Computed values

According to vdW-DF3-opt2, Mg4P2ClI [R-3m] (remark: doubtful: it includes the strain energy of another functional's geometry) has a formation energy from the elements of -1.02 eV per atom. According to DFT-HSE06, orthorhombic As1 Ba2 Bi1 Pb1 [No. 36] has a calculated smallest direct gap of 0.343 eV. According to SCAN+rVV10, trigonal Po [No. 154] (remark: doubtful: it relaxed to a cell whose proportions differ from the given one's by over 8%) has a calculated VBM–CBM gap of 0.00 eV. Measurements on Po (Pm-3m) find a band gap of 0 eV (metallic, no gap). At the HSE03 level, tetragonal Al1 Mn2 Pb1 [No. 123] shows a calculated VBM–CBM gap of 0.00 eV.